Calculated properties

formula  case  theory  remark  result
amorphous gallium-zinc oxide (1:1 Ga:Zn)  Zn atom (bonded to 4 O; 3.89 Å from the defect) at interstitial H (charge +1; as a hydroxyl; nearest metals Ga at 2.2 Å, Zn at 2.4 Å, Zn at 2.5 Å, Zn at 2.6 Å and Ga at 2.7 Å)  r2SCAN  not checked against measurements; a learned potential made the glass; without the cell's charged background, about 0.2 eV higher per unit of positive charge; with the core hole its sign may differ  Zn 1s XPS binding energy shift (initial-state approximation) referenced to the mean of all Zn sites in the defect-free film -0.33 eV; initial-state contribution to the Zn 1s binding energy shift, referenced to the same atom with no defect present -0.03 eV
amorphous gallium-zinc oxide (1:2 Ga:Zn)  Zn atom (with a share of the trapped electrons; neighbours O at 1.94 and 2.09 Å; nearest metal Zn at 2.36 Å; 2.7 Å from the defect) at interstitial H (charge -1; as a hydroxyl; nearest metals Zn at 2.4 Å, Ga at 2.4 Å, Zn at 2.4 Å, Zn at 2.7 Å and Zn at 2.7 Å)  r2SCAN  not checked against measurements; a learned potential made the glass; metals trap two of the electrons, and in HSE06 such forms are almost never as stable as charge +1; without the cell's charged background, about 0.2 eV higher per unit of positive charge; with the core hole its sign may differ  Zn 1s XPS binding energy shift (initial-state approximation) referenced to the mean of all Zn sites in the defect-free film 0.93 eV; initial-state contribution to the Zn 1s binding energy shift, referenced to the same atom with no defect present 0.72 eV
InGaZnO₄ quenched into the amorphous state at 270 K ps⁻¹  Zn atom (bonded to 4 O; 3.31 Å from the defect) at interstitial H (charge +1; as a hydroxyl; nearest metals Zn at 2.5 Å, Zn at 2.5 Å, In at 2.7 Å, Ga at 3.0 Å and Ga at 3.0 Å)  r2SCAN  not checked against measurements; a learned potential made the glass; without the cell's charged background, about 0.2 eV higher per unit of positive charge; with the core hole its sign may differ  Zn 1s XPS binding energy shift (initial-state approximation) referenced to the mean of all Zn sites in the defect-free film -0.01 eV; initial-state contribution to the Zn 1s binding energy shift, referenced to the same atom with no defect present 0.10 eV
amorphous Ga-Zn oxide (Ga:Zn = 1:5)  Zn atom (bonded to 3 O; to 4 O without the defect; 2.63 Å from the defect) at an O vacancy holding one H (charge +1; as H on metal; the missing O was bonded to 1 Ga and 2 Zn; nearest metals Ga at 1.9 Å, Zn at 2.0 Å, Zn at 2.6 Å, Zn at 2.8 Å and Zn at 2.9 Å)  r2SCAN  not checked against measurements; a learned potential made the glass; includes a lasting rearrangement of the glass; without the cell's charged background, about 0.2 eV higher per unit of positive charge; with the core hole its sign may differ  Zn 1s XPS binding energy shift (initial-state approximation) referenced to the mean of all Zn sites in the defect-free film 0.74 eV; initial-state contribution to the Zn 1s binding energy shift, referenced to the same atom with no defect present 1.13 eV
In-Ga-Zn oxide (amorphous, 3:1:1 metal atomic ratio)  Zn atom (bonded to 4 O; to 5 O without the defect; 2.34 Å from the defect) at an O vacancy holding two H (charge +2; as one H on metal and a hydroxyl; the missing O was bonded to 3 In; nearest metals In at 1.8 Å, In at 2.5 Å, In at 2.7 Å, Zn at 3.3 Å and In at 3.5 Å)  r2SCAN  not checked against measurements; a learned potential made the glass; without the cell's charged background, about 0.2 eV higher per unit of positive charge; with the core hole its sign may differ  Zn 1s XPS binding energy shift (initial-state approximation) referenced to the mean of all Zn sites in the defect-free film 0.52 eV; initial-state contribution to the Zn 1s binding energy shift, referenced to the same atom with no defect present 0.37 eV
amorphous In-Ga-Zn oxide (In:Ga:Zn = 1:1:2)  Zn atom (bonded to 5 O and 1 H; to 5 O without the defect; 1.86 Å from the defect) at interstitial H (charge -1; as H on metal; nearest metals Zn at 1.7 Å, Zn at 1.9 Å, In at 2.2 Å, Zn at 2.7 Å and Ga at 3.5 Å)  r2SCAN  not checked against measurements; a learned potential made the glass; usually not the lowest form at this charge; without the cell's charged background, about 0.2 eV higher per unit of positive charge; with the core hole its sign may differ  Zn 1s XPS binding energy shift (initial-state approximation) referenced to the mean of all Zn sites in the defect-free film -0.02 eV; initial-state contribution to the Zn 1s binding energy shift, referenced to the same atom with no defect present -0.07 eV
amorphous indium-zinc oxide (1:5 In:Zn)  Zn atom (bonded to 4 O; 2.51 Å from the defect) at an O vacancy holding two H (charge 0; as two H on metals; the missing O was bonded to 3 In; nearest metals In at 2.0 Å, In at 2.3 Å, In at 2.8 Å, Zn at 3.5 Å and Zn at 3.6 Å)  r2SCAN  not checked against measurements; a learned potential made the glass; with the core hole its sign may differ  Zn 1s XPS binding energy shift (initial-state approximation) referenced to the mean of all Zn sites in the defect-free film 0.39 eV; initial-state contribution to the Zn 1s binding energy shift, referenced to the same atom with no defect present 0.08 eV
In-Ga-Zn oxide (amorphous, 1:1:4 metal atomic ratio)  Zn atom (bonded to 4 O; 3.96 Å from the defect) at an O vacancy (charge 0; the missing O was bonded to 4 Zn; nearest metals Zn at 1.7 Å, Zn at 1.9 Å, Zn at 1.9 Å, Zn at 3.0 Å and In at 3.4 Å)  r2SCAN  not checked against measurements; a learned potential made the glass; with the core hole its sign may differ  Zn 1s XPS binding energy shift (initial-state approximation) referenced to the mean of all Zn sites in the defect-free film 0.00 eV; initial-state contribution to the Zn 1s binding energy shift, referenced to the same atom with no defect present -0.05 eV
amorphous indium-zinc oxide (1:3 In:Zn)  Zn atom (with a share of the trapped electrons; neighbours O at 1.98, 2.06 and 2.07 Å; nearest metal Zn at 2.61 Å; 1.7 Å from the defect) at an O vacancy (charge 0; the missing O was bonded to 1 In and 3 Zn; nearest metals Zn at 1.7 Å, Zn at 1.8 Å, In at 2.0 Å, Zn at 2.4 Å and In at 3.3 Å)  r2SCAN  not checked against measurements; a learned potential made the glass; with the core hole its sign may differ  Zn 1s XPS binding energy shift (initial-state approximation) referenced to the mean of all Zn sites in the defect-free film 0.89 eV; initial-state contribution to the Zn 1s binding energy shift, referenced to the same atom with no defect present 0.81 eV
In-Ga-Zn oxide (amorphous, 1:3:6 metal atomic ratio)  Zn atom (neighbours O at 1.94, 2.00, 2.01 and 2.11 Å; nearest metal Zn at 2.87 Å), defect-free, quenched sample 4  r2SCAN  not checked against measurements; a learned potential made the glass  Zn 1s XPS binding energy shift (initial-state approximation) referenced to the mean of all Zn sites in the defect-free film 0.47 eV
In-Ga-Zn oxide (amorphous, 10:1:1 metal atomic ratio)  Zn atom (bonded to 4 O; 3.35 Å from the defect) at an O vacancy (charge 0; the missing O was bonded to 3 In; nearest metals In at 2.0 Å, In at 2.1 Å, In at 2.3 Å, In at 2.9 Å and Zn at 3.2 Å)  r2SCAN  not checked against measurements; a learned potential made the glass; it may ionize in a larger cell; with the core hole its sign may differ  Zn 1s XPS binding energy shift (initial-state approximation) referenced to the mean of all Zn sites in the defect-free film 0.27 eV; initial-state contribution to the Zn 1s binding energy shift, referenced to the same atom with no defect present 0.01 eV
In-Ga-Zn oxide (amorphous, 4:2:3 metal atomic ratio)  Zn atom (bonded to 5 O; 2.38 Å from the defect) at interstitial H (charge +1; as a hydroxyl; nearest metals Zn at 2.4 Å, In at 2.5 Å, Zn at 2.5 Å, In at 2.6 Å and In at 2.6 Å)  r2SCAN  not checked against measurements; a learned potential made the glass; without the cell's charged background, about 0.2 eV higher per unit of positive charge; with the core hole its sign may differ  Zn 1s XPS binding energy shift (initial-state approximation) referenced to the mean of all Zn sites in the defect-free film 0.14 eV; initial-state contribution to the Zn 1s binding energy shift, referenced to the same atom with no defect present 0.25 eV
In-Ga-Zn oxide (amorphous, 4:1:1 metal atomic ratio)  Zn atom (bonded to 4 O; 2.85 Å from the defect) at an O vacancy (charge +2; the missing O was bonded to 2 In and 2 Zn; nearest metals In at 2.0 Å, Zn at 2.4 Å, In at 2.7 Å, Zn at 2.8 Å and In at 3.4 Å)  r2SCAN  not checked against measurements; a learned potential made the glass; includes a lasting rearrangement of the glass; without the cell's charged background, about 0.2 eV higher per unit of positive charge; with the core hole its sign may differ  Zn 1s XPS binding energy shift (initial-state approximation) referenced to the mean of all Zn sites in the defect-free film 0.22 eV; initial-state contribution to the Zn 1s binding energy shift, referenced to the same atom with no defect present 0.48 eV
In-Ga-Zn oxide (amorphous, 1:3:2 metal atomic ratio)  Zn atom (bonded to 4 O; 2.69 Å from the defect) at interstitial H (charge +1; as a hydroxyl; nearest metals Ga at 2.5 Å, Zn at 2.6 Å, Zn at 2.6 Å, Zn at 2.7 Å and Zn at 2.7 Å)  r2SCAN  not checked against measurements; a learned potential made the glass; without the cell's charged background, about 0.2 eV higher per unit of positive charge; with the core hole its sign may differ  Zn 1s XPS binding energy shift (initial-state approximation) referenced to the mean of all Zn sites in the defect-free film 0.74 eV; initial-state contribution to the Zn 1s binding energy shift, referenced to the same atom with no defect present 0.23 eV
In-Ga-Zn oxide (amorphous, 1:4:1 metal atomic ratio)  Zn atom (bonded to 5 O; 3.13 Å from the defect) at an O vacancy (charge 0; the missing O was bonded to 3 Ga; nearest metals Ga at 1.5 Å, Ga at 1.7 Å, Ga at 2.3 Å, Ga at 3.1 Å and Zn at 3.1 Å)  r2SCAN  not checked against measurements; a learned potential made the glass; with the core hole its sign may differ  Zn 1s XPS binding energy shift (initial-state approximation) referenced to the mean of all Zn sites in the defect-free film -0.20 eV; initial-state contribution to the Zn 1s binding energy shift, referenced to the same atom with no defect present -0.07 eV
amorphous In-Ga-Zn oxide (In:Ga:Zn = 2:3:1)  Zn atom (bonded to 4 O; 3.42 Å from the defect) at an O vacancy (charge 0; the missing O was bonded to 1 In, 1 Ga and 1 Zn; nearest metals Ga at 1.4 Å, Zn at 2.0 Å, In at 2.0 Å, In at 3.3 Å and Zn at 3.4 Å)  r2SCAN  not checked against measurements; a learned potential made the glass; with the core hole its sign may differ  Zn 1s XPS binding energy shift (initial-state approximation) referenced to the mean of all Zn sites in the defect-free film 0.06 eV; initial-state contribution to the Zn 1s binding energy shift, referenced to the same atom with no defect present -0.07 eV
In-Ga-Zn oxide (amorphous, 5:1:3 metal atomic ratio)  Zn atom (bonded to 4 O; 3.60 Å from the defect) at interstitial H (charge +1; as a hydroxyl; nearest metals In at 2.5 Å, In at 2.5 Å, In at 3.0 Å, In at 3.0 Å and In at 3.0 Å)  r2SCAN  not checked against measurements; a learned potential made the glass; without the cell's charged background, about 0.2 eV higher per unit of positive charge; with the core hole its sign may differ  Zn 1s XPS binding energy shift (initial-state approximation) referenced to the mean of all Zn sites in the defect-free film -0.19 eV; initial-state contribution to the Zn 1s binding energy shift, referenced to the same atom with no defect present -0.01 eV
In-Ga-Zn oxide (amorphous, 2:1:1 metal atomic ratio)  Zn atom (bonded to 4 O and 1 H; to 5 O without the defect; 2.07 Å from the defect) at an O vacancy holding one H (charge +1; as H on metal; the missing O was bonded to 1 In, 1 Ga and 1 Zn; nearest metals Ga at 1.7 Å, Zn at 2.1 Å, In at 2.1 Å, In at 3.6 Å and In at 3.8 Å)  r2SCAN  not checked against measurements; a learned potential made the glass; without the cell's charged background, about 0.2 eV higher per unit of positive charge; with the core hole its sign may differ  Zn 1s XPS binding energy shift (initial-state approximation) referenced to the mean of all Zn sites in the defect-free film 0.55 eV; initial-state contribution to the Zn 1s binding energy shift, referenced to the same atom with no defect present 0.84 eV
amorphous indium-zinc oxide (1:1 In:Zn)  Zn atom (bonded to 4 O; 2.52 Å from the defect) at interstitial H (charge -1; as a hydroxyl; nearest metals Zn at 2.5 Å, In at 2.6 Å, In at 2.7 Å, Zn at 2.8 Å and In at 2.8 Å)  r2SCAN  not checked against measurements; a learned potential made the glass; it may ionize in a larger cell; metals trap two of the electrons, and in HSE06 such forms are almost never as stable as charge +1; includes a lasting rearrangement of the glass; without the cell's charged background, about 0.2 eV higher per unit of positive charge; with the core hole its sign may differ  Zn 1s XPS binding energy shift (initial-state approximation) referenced to the mean of all Zn sites in the defect-free film 0.28 eV; initial-state contribution to the Zn 1s binding energy shift, referenced to the same atom with no defect present -0.05 eV